zirconium tetrachloride (ZrCl<sub>4</sub>) in #13, -2% axial strain in the [100] direction by LDA (remark: doubtful) → reciprocal of the direction-averaged inverse hole effective mass 1.762 m_e
AlB<sub>5</sub>N<sub>4</sub>P<sub>2</sub> in #8 by LDA (remark: doubtful) → reciprocal of the direction-averaged inverse hole effective mass 0.443 m_e
AlBN<sub>2</sub> in #115 by GGA-PBE (remark: doubtful) → reciprocal of the direction-averaged inverse hole effective mass 0.719 m_e
Y<sub>2</sub>TeO<sub>6</sub> in #148, at the lattice parameters of La<sub>2</sub>TeO<sub>6</sub> by GGA-PBEsol (remark: doubtful) → reciprocal of the direction-averaged inverse hole effective mass 2.622 m_e
AgYCs<sub>2</sub>F<sub>6</sub> in #225 by AM05 → reciprocal of the direction-averaged inverse hole effective mass 2.455 m_e
rock-salt sodium chloride by WC → reciprocal of the direction-averaged inverse hole effective mass 1.253 m_e
In$_{4}$AlGaSe$_{3}$S$_{3}$ in Cm, (001) in-plane biaxial strain of -2% by LDA → reciprocal of the direction-averaged inverse hole effective mass 0.405 m_e
CuRb<sub>5</sub>Se<sub>3</sub> in #189 by r²SCAN (remark: doubtful) → reciprocal of the direction-averaged inverse hole effective mass 3.031 m_e
TiO2 in P6222, +1% biaxial strain in the (10-10) plane by optB88-vdW (remark: doubtful) → reciprocal of the direction-averaged inverse hole effective mass 1.704 m_e; vs lab value: unstrained TiO2 (anatase, I41/amd): hole mass = 0.8 m_e (298 K)
ordered PbHf<sub>0.5</sub>Ti<sub>0.5</sub>O<sub>3</sub> in #25, ε<sub>biax</sub> = +0.8% in the (001) plane by GGA-PBE (remark: doubtful) → reciprocal of the direction-averaged inverse hole effective mass 0.569 m_e
zirconium germanate (ZrGeO<sub>4</sub>) in #31 by MS2 → reciprocal of the direction-averaged inverse hole effective mass 1.794 m_e
WO3 in P4/nmm by PW91 (remark: doubtful) → reciprocal of the direction-averaged inverse hole effective mass 1.679 m_e